Calculated properties

interstitial O close to the interface of Al2O3 on the As-terminated (001) surface of In0.5Ga0.5As (0.2 Å into the In0.5Ga0.5As from interface 1, the upper As-terminated (001) face of In0.5Ga0.5As against Al2O3, bonded to 1 Al + 1 As at charge +2, bonded to 1 Al + 1 As at charge 0, Fermi level at the VBM of In0.5Ga0.5As, against O2 molecules) was studied in DFT (r2SCAN) (remark: one site in one model; not checked against measurements), where its formation energy of the +2 charge state equals -2.15 eV.
interstitially incorporated C close to where the SiO2 film meets the 4H-SiC(11-20) substrate (1.3 Å into the amorphous SiO2 from interface 2, bonded to 1 C + 1 H + 1 O + 1 Si at charge +2, bonded to 1 O + 2 Si at charge -2, Fermi level at the VBM of 4H-SiC, against graphite) was studied in hybrid DFT (HSE06) (remark: one site in one model; the defect moves or rebonds away from this site; not checked against measurements), where its formation energy of the +2 charge state equals 1.45 eV, its formation energy of the +1 charge state equals 2.71 eV and its formation energy of the 0 charge state equals 2.99 eV.